dissociative ionization of gas-phase SeO<sub>2</sub>F by electron impact to give SeO<sub>2</sub>⁺ + F + 2e⁻ was studied in CCSD(T)//ωB97X-D3(BJ) (remark: not checked against measurements), where its 0 K thermochemical threshold energy equals 13.42 eV.

Within transition-state theory on r2SCAN+rVV10, HfCl4 adsorbed on a full inhibitor layer of 3-hexyne (bound by hexyne → C6H9* + ½ H2; 3.3 per nm²), less one molecule per cell, on clean Mo(110) (1.54 nm² cell, gas at 10 Pa) (remark: not checked against measurements; it binds more strongly between the inhibitors; with estimated vibrations) is found to have a log10 of the equilibrium site occupancy (fraction of sites) by the intact molecule at 250 °C, neglecting reactions of -8.2.